Calculated properties

Task: estimate the r²SCAN result for LiFe3Co3AsP3 (P-6m2, #187).
Answer: average volume per atom 12 Å^3/atom

Task: estimate the r²SCAN+rVV10 result for GaNbMoO7 (Cm, #8).
Answer: average volume per atom 13 Å^3/atom